Calculated properties

According to a collision-limit estimate on r²SCAN-D4//PBE0-D3(BJ) with Lindemann falloff, the gas-phase reaction cod → cyclo[CCH2CH2CHCHCH2CH2CH] + H (cod: 1,5-cyclooctadiene) (remark: not checked against measurements) has a log10 of an upper bound on the rate constant in s⁻¹ at 300 °C, in 100 Pa of N2 of -19.9. At the transition-state theory on PBE0-D3(BJ) with Lindemann falloff level, the gas-phase reaction Ni(CH2CHCH2)Cp → Ni + cyclo[CH(CH2CHCH2)CHCHCHCH] (remark: the same calculation in ωB97M-V missed its lab check on main-group rates; the saddle lies below the separated products; a ground state's spin is unsure; the products need a change of spin) shows a log10 of an upper bound on the rate constant in s⁻¹ at 300 °C, in 100 Pa of N2 of -11.8. At the a collision-limit estimate on ωB97M(2)//PBE0-D3(BJ) with Lindemann falloff level, the gas-phase reaction WO2Cl2 → WO2Cl + Cl (remark: not checked against measurements) shows a log10 of an upper bound on the rate constant in s⁻¹ at 300 °C, in 100 Pa of N2 of -24.3. According to a collision-limit estimate on r²SCAN-D4//PBE0-D3(BJ) with Lindemann falloff, the gas-phase reaction O2 → 2 O (remark: not checked against measurements) has a log10 of an upper bound on the rate constant in s⁻¹ at 300 °C, in 100 Pa of N2 of -41.3.